Calculated properties

When Mg_Na in NaO₂Sc (R3̄m, No. 166) (1-in-7 doping, with +4.5% equibiaxial strain parallel to (0001)) is calculated with PBEsol, the lattice constant a is 3.292 Å, the lattice constant c is 15.49 Å, the mean distance from the doped site to its 6 nearest neighbours is 2.259 Å and the change in volume per atom is -2.483 %.